When trigonal NaCoRhF$_{6}$ (P312, No. 149) is calculated with GGA-PBEsol, the magnetic moment per atom is 0.33 Bohr magnetons per atom.

When hexagonal chromium titanium aluminum carbide (P6$_{3}$/mmc, No. 194) (ε = +2% along [0001], all other strain components zero) is calculated with GGA-PBEsol, the magnetic moment per atom is 0.25 Bohr magnetons per atom.

When rhombohedral MgTi$_{3}$Co$_{4}$ (R$\bar{3}$m, No. 166) is calculated with GGA-PBEsol, the magnetic moment per atom is 0.22 Bohr magnetons per atom.

When trigonal Mn$_{2}$Ga$_{2}$Se$_{5}$ (P$\bar{3}$m1, No. 164) is calculated with rVV10+SOC (remark: not the ground state), the magnetic moment per atom is 1.04 Bohr magnetons per atom.

We ran GGA-PBEsol on WCrS6 (P4/nmm) and found that its magnetic moment per atom is 0.03 Bohr magnetons per atom.

We ran r²SCAN on perovskite iron(II) titanate (remark: not the ground state) and found that its magnetic moment per atom is 0.80 Bohr magnetons per atom.

When tetragonal FePdSb (P4/nmm, No. 129) (90° spiral spin structure) is calculated with HSE, the magnetic moment per atom is 0.00 Bohr magnetons per atom.

We ran HSE on rhombohedral NiCr$_{2}$TiSe$_{6}$ (R3, No. 146) and found that its magnetic moment per atom is 0.40 Bohr magnetons per atom.

When tetragonal FePtCu$_{2}$ (I$\bar{4}$m2, No. 119) is calculated with PBEsol+SOC, the magnetic moment per atom is 0.83 Bohr magnetons per atom.

We ran OFR2 on manganese aluminum boride MAB phase (spin-parallel state) and found that its magnetic moment per atom is 0.13 Bohr magnetons per atom.

When trigonal Sr$_{3}$FeNb$_{2}$O$_{9}$ (P$\bar{3}$m1, No. 164) is calculated with r²SCAN, the magnetic moment per atom is 0.27 Bohr magnetons per atom.

When trigonal TiReS$_{4}$ (P$\bar{3}$m1, No. 164) (4 GPa) is calculated with HSE, the magnetic moment per atom is 0.13 Bohr magnetons per atom.